Calculated properties

Q: What does r²SCAN give for an O atom (neighbours Zn at 1.94 Å (which has 3 O), Zn at 2.03 Å (4 O), In at 2.19 Å (6 O), In at 2.28 Å (6 O); 2.77 Å from the defect) at an O vacancy holding one H (charge -1; as H on metal; the missing O was bonded to 4 Zn; nearest metals Zn at 1.8 Å, Zn at 1.8 Å, Zn at 2.0 Å, Zn at 2.1 Å and Zn at 2.9 Å) in amorphous ternary oxide containing indium and zinc in a mole ratio of 1 to 2 (remark: not checked against measurements; a learned potential made the glass; it may ionize in a larger cell; metals trap two of the electrons, and in HSE06 such forms are almost never as stable as charge +1; without the cell's charged background, about 0.2 eV higher per unit of positive charge; with the core hole its sign may differ)?
A: The initial-state chemical shift of the O 1s binding energy from its mean in the defect-free film is 0.31 eV and the initial-state chemical shift of the O 1s XPS binding energy from the same atom's defect-free value is 0.27 eV.

Q: What does HSE06 give for Ba on Ge's site in Ge4SeS3 [P-1] (an ordered alloy, on the 2i site with 3 S neighbours at a mean 2.44 Å)?
A: The only thermodynamically stable charge state is 0.00 e.

Q: What does G0W0@ωB97X-D3(BJ)//ωB97X-D3(BJ) give for gaseous C2F6 (name: hexafluoroethane)?
A: The IE of occupied level 1, numbered from the top with degenerate levels merged is 14.6 eV, the IE of occupied level 2, numbered from the top with degenerate levels merged is 16.2 eV, the IE of occupied level 3, numbered from the top with degenerate levels merged is 16.5 eV, the IE of occupied level 4, numbered from the top with degenerate levels merged is 17.2 eV, the IE of occupied level 5, numbered from the top with degenerate levels merged is 17.9 eV and the IE of occupied level 6, numbered from the top with degenerate levels merged is 18.4 eV.

Q: What does RPBE//rev-vdW-DF2 give for the bond-breaking step that turns adsorbed CH3CH(CH3)NH2 into adsorbed CH3CH(CH3)NH plus hydrogen adatom on Co/Si-terminated CoSi2(110) (remark: not checked against measurements)?
A: The ΔE_rxn (species adsorbed separately) is -0.11 eV.

Task: estimate the HSE06 on r2SCAN geometries result for an O atom (bonded to 4 Zn; 3.46 Å from the defect) at interstitial H (charge -1; as a hydroxyl; nearest metals Zn at 2.5 Å, Zn at 2.5 Å, Zn at 2.6 Å, Zn at 2.7 Å and In at 2.9 Å) in amorphous ternary oxide containing indium and zinc in a mole ratio of 1 to 5 (remark: such values missed their lab check; a learned potential made the glass; it may ionize in a larger cell; metals trap two of the electrons, and in HSE06 such forms are almost never as stable as charge +1; includes a lasting rearrangement of the glass).
Answer: ¹⁷O quadrupolar coupling constant C_Q -0.74 MHz

Task: estimate the r²SCAN result for an O atom (bonded to 4 In at 2.15 to 2.30 Å) in amorphous ternary oxide containing indium and zinc in a mole ratio of 2 to 1 (pristine structure from quench run 8) (remark: such values missed their lab check; a learned potential made the glass; the sign means little, as η is near 1).
Answer: ¹⁷O quadrupolar coupling constant C_Q -2.19 MHz and asymmetry ηQ of the quadrupole coupling tensor 0.94

Q: What does HISS give for Zr incorporated on the Y sublattice (Zr_Y) in cubic yttrium oxide (Y site, CN = 6 (O), d_avg = 2.28 Å, M = 1 μB (q = 0), 0 μB (q = -1), metastable at q = 0) (remark: such barriers missed their lab check, and real ones can be far lower)?
A: The electron capture barrier Eb (classical, CCD, initial charge state q = 0) is 0.11 eV and the Marcus barrier for electron capture in charge state 0 is 0.11 eV.

Task: estimate the r²SCAN result for Mn dopant at the coincident-lattice interphase boundary between Ir(111) and body-centred cubic Ta(110) (A = 0.77 nm² per solute, coincidence lattice of 6:5 surface meshes, azimuthal rotation 19.5°, Ta strained by 0.8% and -1.3%) (remark: this method missed its lab check; an idealized interface, with no sites tried inside the Ta; the conductor would break within itself first).
Answer: Rice-Wang strengthening energy per solute atom (positive = strengthening, negative = embrittling), solute remaining on the Ir surface -0.24 eV and solute-induced change in work of separation, with the solute on the Ir side after fracture -0.05 J/m2